Simulation summary

formula & system & functional & remark & result \\
\hline
freestanding (010)-oriented antipolar Pbca Hf$_{0.5}$Zr$_{0.5}$O$_2$ thin film with a thickness of 6 cation layers & indices based on a 10.0 × 5.2 × 5.1 Å unit cell, layered Hf/Zr ordering, 5 adsorbed H$_2$O per face, 51 Å² surface cell & LDA on r2SCAN+rVV10 geometries & not checked against measurements & energy relative to the bulk monoclinic (P21/c) phase and free H2O at 0 K -158.4 meV per cation; energy of the crystal that it was cut from relative to the bulk monoclinic (P21/c) phase 26.8 meV per cation \\
freestanding ($\bar{1}$11)-oriented monoclinic ZrO$_2$ (P21/c) thin film with a thickness of 5 cation layers & H$_2$O coverage of 4 per 44 Å² on each side & one-shot HSE06 on r2SCAN+rVV10 orbitals and geometries & not checked against measurements & energy relative to the bulk monoclinic (P21/c) phase and free H2O at 0 K -82.4 meV per cation \\
freestanding (111)-oriented monoclinic HfO$_2$ (P21/c) thin film with a thickness of 5 cation layers & H$_2$O coverage of 2 per 49 Å² on each side & r2SCAN on r2SCAN+rVV10 geometries & not checked against measurements & energy relative to the bulk monoclinic (P21/c) phase and free H2O at 0 K 114.2 meV per cation \\